DFT results

According to DFT-r2SCAN, the interface between Ba3V and HfO2 (remark: a learned potential made the glass; this method failed a lab check: effective work function on HfO₂) has an effective work function of 3.242 eV.
According to DFT-r2SCAN, the S-on-N substitutional defect at the interface of In0.25Ga0.75N on (0001)-oriented GaN (0.95×10¹⁴ per cm²) has a segregation energy (from the interior of GaN) of -0.65 eV and a segregation energy (from the interior of In0.25Ga0.75N) of -0.18 eV.
At the r2SCAN+rVV10 level, a P63/mmc Ti(10-11)/Cm AlGa3N4(010) [wurtzite (11-20)] junction (remark: this method failed a lab check: work of separation) shows a work of separation of 3.40 J/m².
According to r2SCAN+rVV10 with HSE06 band edges, a Pb(001) coating on AlF3(01−12) has an electron barrier of 1.90 eV.
At the r2SCAN+rVV10 level, an Imm2 Cu2SnTe3(010)/Fd-3m Lu2Sn2O7(110) junction (remark: this method failed a lab check: work of separation) shows a work of separation of 0.43 J/m².
According to r2SCAN+rVV10 with HSE06 band edges, Cmc21 Bi2SiO5(110) on top of Pnma GdScO3(100) (remark: 4f levels left out) has a valence offset (film less substrate) of 0.31 eV.
According to r2SCAN+rVV10, F-43m ZnSe(110) on R-3c GaF3(10-14) has a work of separation of 0.66 J/m², a shortest distance across of 2.04 Å and an interface dipole of -1.90 eV.
At the r2SCAN+rVV10 level, a P63/mmc MoSe2(0001)/R-3m SmSI(0001) junction shows a work of separation of 0.21 J/m², a shortest distance across of 3.69 Å and an interface dipole of 0.11 eV.
At the r2SCAN+rVV10 with HSE06 band edges level, I-4 ZnAl2Te4(100) on I4/m Ba2CaWO6(110) shows a valence offset (film less substrate) of 1.21 eV and a conduction offset (film less substrate) of -0.84 eV.
At the DFT-r2SCAN level, F in an interfacial interstitial site of the GeO2/Ge(001) heterostructure (0.78×10¹⁴ per cm²) (remark: a nearly equal site gives another shift; includes band bending; an idealized interface; this method failed its lab check) shows a potential step from the dopant (rise of GeO2's bands against Ge's) of 0.37 eV.
According to HSE06 with spin–orbit coupling, the In0.1875Ga0.8125P–GaAs0.4375P0.5625 heterointerface, pseudomorphic on GaP(001) has an electron barrier from the first layer into the second of 0.038 eV, a hole barrier from the first layer into the second of -0.261 eV, a theoretical first layer's gap of 2.075 eV and a theoretical second layer's gap of 1.851 eV.
According to HSE06 with r2SCAN's spin-orbit shift, the 2D heterostructure PtTe2/GaS has a theoretical lower sheet's gap of 3.297 eV and a theoretical upper sheet's gap of 0.646 eV.